First-principles data

1. NaGeP (R3m), neutral native Na interstitial (Na_i), 48-atom host supercell, chemical potentials taken from the elemental phases: DFT (r2SCAN) (remark: doubtful) ΔEf 1.42 eV
2. Cu5NiPt2 (Pmmm), neutral vacant Cu site (VCu) (site 3 of 4), 32-atom host supercell, chemical potentials taken from the elemental phases: vdW-DF-cx (remark: doubtful: it includes the strain energy of another functional's geometry) ΔEf 1.82 eV
3. YLiCs2I6 (Fm-3m), neutral vacant Cs site (VCs), 40-atom host supercell, chemical potentials taken from the elemental phases: r2SCAN+rVV10 (remark: doubtful: it includes the strain energy of another functional's geometry) ΔEf 4.95 eV
4. AgScTe2 (R3m), neutral vacant Te site (VTe) (4-fold site), 28-atom host supercell, chemical potentials taken from the elemental phases: DFT (r2SCAN) ΔEf 2.55 eV